Calculated properties

Formula & Space group & System & Theory & Remark & Formation energy from the elements [eV/atom] \\
\hline
HfTiN2 & Pmmn & - & PET-OMat-S (machine-learned potential) & - & -1.70 \\
LaBiFe2O6 & R3 & spins ferromagnetic & DFT-r2SCAN & - & -2.06 \\
In$_3$P$_2$As & #156 & - & DFT-r2SCAN & - & -0.38 \\
HfTaNb2N4 & P2/m & - & PET-OMAD-S (machine-learned potential) & - & -1.36 \\
ZrTa$_7$Si$_8$ & #38 & - & AM05 & doubtful: it includes the strain energy of another functional's geometry & -0.39 \\
Hf$_2$VWMn$_4$ & #166 & - & AM05 & doubtful: it includes the strain energy of another functional's geometry & -0.16 \\
Ni8GeSi3 & Pm & - & DFT-PBEsol & - & -0.55 \\
Al$_2$GaPAs$_2$ & #44 & - & DFT-PBEsol & - & -0.42 \\
Ga2B2N3As & Pmm2 & - & rSCAN & doubtful: it includes the strain energy of another functional's geometry & -0.27 \\
MgZn$_2$S$_3$ & #156 & - & DFT-PBE & - & -1.03 \\
TiWAl2Co2 & Pm & - & DFT-PBE & - & -0.29 \\
HfSn$_3$C$_4$ & #215 & - & DFT-PBE & - & 0.53 \\
Rb$_4$MnO$_3$ & #2 & - & PBE+U & - & -1.43 \\
SbTaC$_2$ & #156 & - & PET-MAD-S 1.6 (machine-learned potential) & - & 0.52 \\
SrCaZr2O6 & Imm2 & - & DFT-PBE & - & -3.29 \\
ordered Sr$_{0.5}$Ba$_{0.5}$TiO$_3$ & #225 & - & DFT (LDA) & doubtful: it includes the strain energy of another functional's geometry & -3.48 \\
Pt$_2$CoNi & #10 & - & DFT-PBEsol & - & -0.03 \\
ordered K$_{0.5}$Li$_{0.5}$Ti$_2$O$_4$ & #216 & - & MACE-MPA-0 (machine-learned potential) & - & -2.82 \\
LaYPt$_4$Si$_4$ & #99 & - & PET-MAD-S 1.6 (machine-learned potential) & - & -1.17 \\
Cu$_2$Mn$_5$Si$_4$O$_{14}$ & #2 & - & PBE+U & - & -2.41 \\
SrPbTi$_2$S$_6$ & #123 & - & rSCAN & doubtful: it includes the strain energy of another functional's geometry & -1.34 \\
ordered Mg$_{0.5}$Zn$_{0.5}$O & #156 & - & vdW-DF-cx & - & -2.18 \\
CaMnCoP$_2$ & #119 & - & SevenNet-0 (machine-learned potential) & - & -0.83 \\
TiAlC$_2$ & #123 & - & PET-OMat-S (machine-learned potential) & - & -0.11 \\